First-principles data

We ran PBEsol, Reuss's bound at 300 K on GaSn7 (P-43m) and found that its Reuss bulk modulus at 300 K by PBEsol is 41.1 GPa.
We ran r²SCAN+rVV10 on Rb3TaO4 (Cm) and found that its formation energy is -2.43 eV per atom.
We ran r2SCAN on NaSrHg2 (P4/mmm) and found that its volume is 27.9 Å³ per atom.
We ran r2SCAN on cubic BiF3 and found that its mean electron effective mass is 0.58 electron masses.
When IrBeSi (F-43m) is calculated with r2SCAN, the density is 9.16 g/cm³, the cohesive energy is 5.61 eV/atom and the states at Fermi level is 0.372 per eV per atom.
We ran phonons alone in r²SCAN, at 300 K on LuMgIn2 (P4/mmm) and found that its mean free path of electrons at 300 K in r2SCAN is 20.2 nm.
We ran PBEsol on K2BaGa9 (I-4m2) and found that its net magnetic moment is 0.00 μB per atom.
We ran r2SCAN on Rb2Zr2O5 (C2/m) and found that its hole mass in the heaviest direction is 34.96 mₑ, its holes' distance to the next band at their edge is 0.16 eV, its electrons' least distance to the next band, among the states near their edge is 0.68 eV and its holes' least distance to the next band, among the states near their edge is 0.06 eV.
We ran r²SCAN+rVV10 on Cu2FeGaS4 (I-4) and found that its mean electron effective mass is 2.68 electron masses.
When InSeBr (C2/m) is calculated with r²SCAN+rVV10, averaged at 300 K, the mean hole mass is 1.01 mₑ.
We ran r2SCAN on KNaRhH5 (Pmmm) and found that its volume is 13.2 Å³ per atom.
We ran G0W0 with spin-orbit coupling on LiGaH4 (Cmcm) and found that its calculated band gap is 7.13 eV.